Calculated properties

Crystal & Symmetry & Case & Method & Remark & Result \\
\hline
Ba$_{2}$ZrPbO$_{6}$ & Fm$\bar{3}$m, #225 & -3% biaxial strain in the (001) plane & HSE06@PBE & - & calculated smallest direct gap 4.181 eV \\
SrCuZnGe$_{2}$ & I$\bar{4}$m2, #119 & -0.75% biaxial strain in the (001) plane & r²SCAN+rVV10 & - & electronic density of states near the Fermi level (within about 0.2 eV) 0.203 states/eV per atom \\
In4P2NSb & R3m & +0.5% biaxial strain in the (0001) plane & r²SCAN & - & average volume per atom 25.3 Å^3/atom \\
TaWC2 & P4/mmm & - & PBE & - & Debye temperature Θ$_{D}$ from the average sound velocity 552.6 K \\
BaSc2Si2O8 & P-3c1 & - & HSE06 & - & calculated bandgap 6.08 eV \\
Fe$_{3}$Co$_{3}$Ga$_{2}$C & P4mm, #99 & -1% biaxial strain in the (001) plane & PBE & - & electronic density of states near the Fermi level (within about 0.2 eV) 0.686 states/eV per atom; spin polarization near the Fermi level -61.44 %; maximum spin magnetic moment on a single atom 2.435 μB \\
ZrNb3C4 & R-3m & +1.5% biaxial strain in the (0001) plane & PBE & - & average volume per atom 11.9 Å^3/atom \\
SnSSe & P$\bar{3}$m1, #164 & -1.6% biaxial strain in the (0001) plane & PBE+D3(BJ) & doubtful & total (electronic + ionic) dielectric constant 17.3 \\
In$_{2}$GaP$_{2}$As & P3m1, #156 & - & PBEsol+D3(BJ) & - & ΔH$_{f}$ -0.19 eV per atom \\
EuCaBi & I4/mmm, #139 & - & SevenNet-0 (machine-learned potential) & - & bulk elastic modulus 25 GPa \\
TiNbCo$_{4}$ & F$\bar{4}$3m, #216 & -3% biaxial strain in the (110) plane & PBEsol & - & electronic density of states near the Fermi level (within about 0.2 eV) 1.462 states/eV per atom; E(ε) − E(0) 34.53 meV/atom; mean biaxial stress (tension positive) -15.79 GPa \\
GaScAl2O6 & R3 & -2.25% biaxial strain in the (0001) plane, other dimensions held & AM05 & - & hole effective mass (harmonic mean over directions) 1.587 mₑ \\
Ca$_{3}$CdO$_{4}$ & Cmmm, #65 & -0.5% uniaxial strain along [100] & PBEsol & - & lattice parameter a 6.655 Å; lattice parameter b 9.523 Å; cell length c 3.379 Å; ρ$_{calc}$ 4.600 g/cm³; avg. NN distance r$_{NN}$ 2.360 Å; shortest Ca nearest-neighbour distance 2.345 Å \\
AuSn8Sb & C222 & +4.5% biaxial strain in the (100) plane, other dimensions held & PET-OMAD-S (machine-learned potential) & - & E(ε) − E(0) 33.21 meV/atom; mean biaxial stress (tension positive) 3.854 GPa \\
Mg$_{3}$MnO$_{4}$ & Pm$\bar{3}$m, #221 & +1% biaxial strain in the (001) plane & PET-OMat-S (machine-learned potential) & - & E(ε) − E(0) 1.619 meV/atom; mean biaxial stress (tension positive) 2.478 GPa \\
Cs$_{2}$PbZnBr$_{6}$ & Pmm2, #25 & at 2 GPa & HSE06@PBE & - & calculated smallest direct gap 2.238 eV \\
Sb$_{2}$Te$_{3}$ & Pnma, #62 & - & LDA & - & calculated smallest direct gap 0.362 eV \\
NaAsSSe & R3m & - & PET-OMAD-S+D3(BJ) (machine-learned potential) & - & Voigt–Reuss–Hill shear modulus 34.28 GPa; VRH-averaged elastic modulus E 84.02 GPa; single-crystal elastic constant C11 108.3 GPa; single-crystal elastic constant C12 27.38 GPa; single-crystal elastic constant C13 26.14 GPa; single-crystal elastic constant C33 86.04 GPa \\
delta′-NbN & - & +1.6% uniaxial strain along [1-100] & r²SCAN & - & average transverse strain -0.511 % \\
RuTiAl$_{2}$ & Fm$\bar{3}$m, #225 & - & MACE-MPA-0 (machine-learned potential) & without LO-TO splitting & highest optical phonon frequency at Γ 331 cm-1 \\
Pb$_{2}$Zn$_{2}$S$_{3}$Se & P3m1, #156 & - & PBEsol & - & ΔH$_{f}$ -0.49 eV per atom \\
Pb$_{2}$Ge$_{2}$Se$_{3}$Te$_{3}$ & Cm, #8 & -3% biaxial strain in the (001) plane & rVV10 & - & distance from tellurium to the furthest atom in its first coordination sphere 3.747 Å; (001) out-of-plane strain 4.718 % \\
NaLaTi2O6 & P4/mmm & - & PBEsol & doubtful & conduction-band effective mass 0.60 mₑ \\
TiSi3Ge4 & P-43m & - & GFN1-xTB (tight binding) & - & Voigt–Reuss–Hill shear modulus 21.17 GPa; VRH-averaged elastic modulus E 57.45 GPa; single-crystal elastic constant C11 89.06 GPa; single-crystal elastic constant C12 55.72 GPa; single-crystal elastic constant C44 24.84 GPa \\